DFT results

compound & symmetry & system & theory & result \\
\hline
SSe3Sn3Te2 & P3m1 & ordering with P3m1 symmetry, 25% of pairs unlike & r²SCAN+D3(BJ) & electronic DOS in a window of about ±0.4 eV centered on the Fermi energy 0.228 states/eV per atom \\
IrRu2Ti3 & I4/mmm & ordering with I4/mmm symmetry, 67% of pairs unlike & LDA & electronic DOS in a window of about ±0.4 eV centered on the Fermi energy 0.953 states/eV per atom \\
CdMnSi & P4/nmm & - & HSE06 & electronic DOS in a window of about ±0.4 eV centered on the Fermi energy 0.259 states/eV per atom; largest on-site spin moment 4.198 Bohr magnetons \\
Se5Ta & Cmcm & pressure: 3 GPa & r²SCAN+D3(BJ) & electronic DOS in a window of about ±0.4 eV centered on the Fermi energy 0.346 states/eV per atom \\
Nb3Ni4Ru5 & Pmmm & under biaxial strain of -1% in the (100) plane & HSE06 & electronic DOS in a window of about ±0.4 eV centered on the Fermi energy 0.507 states/eV per atom; ΔE vs. the undeformed cell 3.501 meV atom⁻¹; ⟨σ_∥⟩ (tension positive) -4.285 GPa \\
C7Ge5 & Cm & - & rSCAN & electronic DOS in a window of about ±0.4 eV centered on the Fermi energy 0.165 states/eV per atom \\
TiMo3S6Te2 & P3m1 & -1.6% biaxial strain in the (0001) plane & r²SCAN+D3(BJ) & electronic DOS in a window of about ±0.4 eV centered on the Fermi energy 0.222 states/eV per atom; ΔE vs. the undeformed cell 7.774 meV atom⁻¹; ⟨σ_∥⟩ (tension positive) -3.919 GPa \\
AlMo & I41/amd & - & PBEsol+SOC & electronic DOS in a window of about ±0.4 eV centered on the Fermi energy 0.356 states/eV per atom; total energy with respect to the C2/m structure -54.65 meV atom⁻¹ \\